Simulation summary

## Ba1 O9 Si4 (P-6c2), Be_Si (4-fold site), site fraction 1/8
GW (G₀W₀@r²SCAN) results
calculated maximum gap around the Fermi energy: 3.473 eV
calculated energy gap between occupied and unoccupied states: 2.346 eV

## ordered GaAs0.5Sb0.5 (P3m1), Al_Ga (next to 4 Sb), site fraction 1/16
DFT-HSE06 results
calculated maximum gap around the Fermi energy: 0.211 eV
calculated energy gap between occupied and unoccupied states: 0.211 eV
experiment: undoped GaAs0.5Sb0.5 (alloy, F-43m): band gap = 0.81 eV